We ran RPBE//rev-vdW-DF2 on I atom transfer from adsorbed SiI2 to the Si-terminated C54-TiSi2(111) surface, leaving SiI* (remark: not checked against measurements) and found that its reaction energy at infinite separation of the adsorbed species is -0.08 eV. We ran RPBE//rev-vdW-DF2 on the reaction hfac* + O* → CF3C(O)CC(CF3)O* + OH* on Rh(111) (hfac: hexafluoroacetylacetonate) (remark: not checked against measurements) and found that its reaction energy at infinite separation of the adsorbed species is 0.15 eV.